Computed values

We ran r2SCAN on MgWB₄ [P6/mmm] and found that its unscreened Drude plasma energy is 5.18 eV, its unscreened plasma energy (minimum over polarisation directions) is 3.32 eV, its plasmonic FOM (−Re ε/Im ε) at 633 nm is 0.32, its solar-weighted absorptance of an optically thick sample is 42 %, its visible transmittance T_vis at a film thickness of 10 nm is 35 % and its bandwidth of hyperbolic dispersion is 0.00 eV.
When CuZn2Ga8 [C2/m] is calculated with r2SCAN, the unscreened Drude plasma energy is 6.28 eV, the unscreened plasma energy (minimum over polarisation directions) is 5.03 eV, the lowest plasmon energy ħω_pl is 13.64 eV, the plasmonic FOM (−Re ε/Im ε) at 633 nm is 0.83, the solar-weighted absorptance of an optically thick sample is 22 % and the visible transmittance T_vis at a film thickness of 10 nm is 10 %.
When Y₂Ru₃Ga [R3̄m] is calculated with r2SCAN, the unscreened Drude plasma energy is 4.09 eV, the unscreened plasma energy (minimum over polarisation directions) is 3.94 eV, the lowest plasmon energy ħω_pl is 14.70 eV, the plasmonic FOM (−Re ε/Im ε) at 633 nm is 0.34, the solar-weighted absorptance of an optically thick sample is 36 % and the visible transmittance T_vis at a film thickness of 10 nm is 22 %.
When MgRh₂Ga [P4/mmm] is calculated with r2SCAN, the unscreened Drude plasma energy is 5.94 eV, the lowest plasmon energy ħω_pl is 18.62 eV, the plasmonic FOM (−Re ε/Im ε) at 633 nm is 0.04, the solar-weighted absorptance of an optically thick sample is 41 %, the visible transmittance T_vis at a film thickness of 10 nm is 28 % and the bandwidth of hyperbolic dispersion is 0.00 eV.
We ran r2SCAN on Ni₂Sb₃ [R3̄c] and found that its unscreened Drude plasma energy is 3.79 eV, its unscreened plasma energy (minimum over polarisation directions) is 3.68 eV, its lowest plasmon energy ħω_pl is 16.90 eV, its plasmonic FOM (−Re ε/Im ε) at 633 nm is 0.20, its solar-weighted absorptance of an optically thick sample is 35 % and its visible transmittance T_vis at a film thickness of 10 nm is 17 %.
We ran r2SCAN on Sr₂Zn₃Al₄Sn [P4̄m2] and found that its unscreened Drude plasma energy is 4.49 eV, its unscreened plasma energy (minimum over polarisation directions) is 2.16 eV, its lowest plasmon energy ħω_pl is 12.55 eV, its solar-weighted absorptance of an optically thick sample is 40 %, its visible transmittance T_vis at a film thickness of 10 nm is 16 % and its bandwidth of hyperbolic dispersion is 0.00 eV.
When La6As3P2O [C2/m] is calculated with r²SCAN+rVV10, the unscreened Drude plasma energy is 2.82 eV, the unscreened plasma energy (minimum over polarisation directions) is 2.65 eV, the lowest plasmon energy ħω_pl is 0.84 eV, the width of the transparent region above the plasmon frequency is 0.26 eV, the solar-weighted absorptance of an optically thick sample is 67 % and the visible transmittance T_vis at a film thickness of 10 nm is 49 %.
We ran r2SCAN on Y₂NiZnSi₂ [Pmm2] and found that its unscreened Drude plasma energy is 3.85 eV, its unscreened plasma energy (minimum over polarisation directions) is 3.38 eV, its lowest plasmon energy ħω_pl is 15.21 eV, its plasmonic FOM (−Re ε/Im ε) at 633 nm is 0.63, its solar-weighted absorptance of an optically thick sample is 46 % and its visible transmittance T_vis at a film thickness of 10 nm is 53 %.
We ran r2SCAN on BaAu₄Bi [F4̄3m] and found that its unscreened Drude plasma energy is 3.61 eV, its lowest plasmon energy ħω_pl is 9.70 eV, its interband transition threshold is 0.43 eV, its plasmonic FOM (−Re ε/Im ε) at 633 nm is 0.04, its solar-weighted absorptance of an optically thick sample is 45 % and its visible transmittance T_vis at a film thickness of 10 nm is 25 %.
When ScTi₂Rh₃ [P4/mmm] is calculated with r2SCAN, the unscreened Drude plasma energy is 4.22 eV, the unscreened plasma energy (minimum over polarisation directions) is 3.88 eV, the lowest plasmon energy ħω_pl is 11.56 eV, the solar-weighted absorptance of an optically thick sample is 44 %, the visible transmittance T_vis at a film thickness of 10 nm is 29 % and the bandwidth of hyperbolic dispersion is 0.00 eV.
When ScWB₄ [P6/mmm] is calculated with r2SCAN, the unscreened Drude plasma energy is 6.13 eV, the unscreened plasma energy (minimum over polarisation directions) is 5.40 eV, the lowest plasmon energy ħω_pl is 22.50 eV, the plasmonic FOM (−Re ε/Im ε) at 633 nm is 0.06, the solar-weighted absorptance of an optically thick sample is 39 % and the visible transmittance T_vis at a film thickness of 10 nm is 22 %.
When Cu₄Ag [Pmmn] is calculated with r2SCAN, the unscreened Drude plasma energy is 8.53 eV, the unscreened plasma energy (minimum over polarisation directions) is 8.06 eV, the plasmonic FOM (−Re ε/Im ε) at 633 nm is 1.6, the solar-weighted absorptance of an optically thick sample is 18 %, the visible transmittance T_vis at a film thickness of 10 nm is 42 % and the bandwidth of hyperbolic dispersion is 0.00 eV.